Q: What does r²SCAN give for a Be-for-In substitution complexed with a P vacancy in InP (charge 0) (remark: such values missed their lab check, which had only other elements; one k-point can split like atoms by about 0.3 eV)?
A: The initial-state P 2p binding-energy shift from the perfect crystal (mean over 3 atoms 2.8 Å from the defect's centre) is -0.15 eV, the initial-state In 3d binding-energy shift from the perfect crystal (mean over 2 atoms 3.1 Å from the defect's centre) is 0.42 eV, the initial-state In 3d binding-energy shift from the perfect crystal (one atom 3.6 Å from the defect's centre) is 0.67 eV, the initial-state In 3d binding-energy shift from the perfect crystal (mean over 2 atoms 4.1 Å from the defect's centre) is 0.01 eV, the initial-state P 2p binding-energy shift from the perfect crystal (mean over 2 atoms 4.2 Å from the defect's centre) is 0.08 eV and the initial-state P 2p binding-energy shift from the perfect crystal (mean over 2 atoms 4.4 Å from the defect's centre, the lower in value of 2 sorts there) is -0.06 eV.